Calculated properties

Si on C's site near the interface of nitrided SiO2 on the polar faces of 4H-SiC (3.1 Å into the 4H-SiC from interface 2, the C face, (000-1), of 4H-SiC against nitrided SiO2, at a site bonded to 4 Si) was studied in hybrid DFT (HSE06) (remark: one site in one model; a metastable level; this method missed its lab check), where its -1/-2 trap level above the valence band edge of amorphous SiO<sub>2</sub> equals 4.74 eV and its separation between the amorphous SiO<sub>2</sub> conduction-band edge and the -1/-2 trap level, E<sub>C</sub> − E<sub>t</sub> equals 2.73 eV.
O-vacancy defect near the interface between SiO<sub>2</sub> and Si(111) (site in the amorphous SiO<sub>2</sub> film, 0.6 Å off interface 1, CN = 2 (Si)) was studied in hybrid DFT (HSE06) (remark: one site in one model; one charge is only metastable; this method missed its lab check), where its +2/0 trap level above the valence band edge of amorphous SiO<sub>2</sub> equals 2.94 eV, its separation between the amorphous SiO<sub>2</sub> conduction-band edge and the +2/0 trap level, E<sub>C</sub> − E<sub>t</sub> equals 4.53 eV, its E(+1/0) − E<sub>V</sub>, with E<sub>V</sub> of Si equals -0.88 eV, its depth of the (+1/0) transition level below the Si conduction band edge equals 2.01 eV, its +1/0 trap level above the valence band edge of amorphous SiO<sub>2</sub> equals 2.63 eV and its separation between the amorphous SiO<sub>2</sub> conduction-band edge and the +1/0 trap level, E<sub>C</sub> − E<sub>t</sub> equals 4.84 eV.